Simulation summary

Y2I3 (C2/m), Ti substituting for Y (9-fold site), 1 in 12 by r2SCAN+D3(BJ) => total spin magnetic moment of the cell 1 Bohr magnetons, max. atomic spin moment m$_{s}$ 1.724 Bohr magnetons
Cd$_{3}$S$_{4}$Zn (Amm2), neutral missing Cd atom (site 1 of 2), 32-atom host supercell by DFT-r2SCAN (remark: doubtful: the moment doesn't fit the electron count, so bands are partly filled on this k-mesh) => total spin magnetic moment of the cell 1.846 Bohr magnetons, max. atomic spin moment m$_{s}$ 0.284 Bohr magnetons
CuF$_{6}$NaSr (P312), neutral Ar in an interstitial position, 27-atom host supercell by DFT-PBEsol => total spin magnetic moment of the cell 6 Bohr magnetons, max. atomic spin moment m$_{s}$ 1.122 Bohr magnetons
ilmenite-type ZnSnO3 (R-3), Co substituting for Zn, 12.5% Co by DFT-r2SCAN => total spin magnetic moment of the cell 3 Bohr magnetons, max. atomic spin moment m$_{s}$ 2.633 Bohr magnetons
D019 Fe3Sn (P63/mmc), Pt substituting for Sn, 1 in 6 by DFT-HSE06 (remark: doubtful) => total spin magnetic moment of the cell 54.45 Bohr magnetons
Cd$_{2}$S$_{3}$SeZn$_{2}$ (R3m), Sb substitutional on Cd (site 1 of 2), 1/8 substitution by DFT-HSE06 => total spin magnetic moment of the cell 1 Bohr magnetons, max. atomic spin moment m$_{s}$ 0.306 Bohr magnetons
Ba$_{2}$H$_{6}$LiNa (P4/mmm), Mg substitutional on Na, 1/4 substitution by DFT-r2SCAN (remark: doubtful) => total spin magnetic moment of the cell 0.260 Bohr magnetons, max. atomic spin moment m$_{s}$ 0.011 Bohr magnetons
O$_{6}$Ru$_{2}$Sr (P-31m), C substitutional on O, x_C = 16.7% by mBEEF (remark: doubtful) => total spin magnetic moment of the cell 0.176 Bohr magnetons, max. atomic spin moment m$_{s}$ 0.079 Bohr magnetons
AgCNO (P2$_{1}$/m), Co substitutional on Ag, 1/8 substitution by r2SCAN+D3(BJ) => total spin magnetic moment of the cell 2 Bohr magnetons, max. atomic spin moment m$_{s}$ 1.815 Bohr magnetons
YMnPt6 (P4/mmm), neutral Pt vacancy (next to 2 Mn, 8 Pt and 2 Y), 32-atom cell by DFT-PBEsol (remark: doubtful) => total spin magnetic moment of the cell 16.44 Bohr magnetons
Al$_{6}$As$_{7}$Ga (R3), neutral missing As atom (site 2 of 3), 56-atom host supercell by DFT-r2SCAN => total spin magnetic moment of the cell 1 Bohr magnetons, max. atomic spin moment m$_{s}$ 0.213 Bohr magnetons
Ruddlesden–Popper Ca$_{3}$Mn$_{2}$O$_{7}$ (Cmc2$_{1}$), Cl substitutional on O (site 3 of 4), 1/28 substitution by DFT-PBEsol (remark: not the ground state; doubtful: the moment doesn't fit the electron count, so bands are partly filled on this k-mesh) => total spin magnetic moment of the cell 24.56 Bohr magnetons, max. atomic spin moment m$_{s}$ 2.611 Bohr magnetons
Cd$_{5}$MgTe$_{6}$ (P2), In substitutional on Cd (site 3 of 3), 1/10 substitution by DFT-r2SCAN (remark: doubtful) => total spin magnetic moment of the cell 0.000 Bohr magnetons, max. atomic spin moment m$_{s}$ 0.000 Bohr magnetons
hexagonal GaO$_{3}$Y (P6$_{3}$cm), Ba substitutional on Y (site 1 of 2), 1/6 substitution by DFT-r2SCAN => total spin magnetic moment of the cell 1 Bohr magnetons, max. atomic spin moment m$_{s}$ 0.281 Bohr magnetons
InO$_{4}$V-V, Ti substitutional on In, 1/4 substitution by GAM => total spin magnetic moment of the cell 1 Bohr magnetons, max. atomic spin moment m$_{s}$ 0.858 Bohr magnetons
B2 InPd, Fe substitutional on Pd, x_Fe = 12.5% by DFT-HSE06 (remark: doubtful) => total spin magnetic moment of the cell 2.394 Bohr magnetons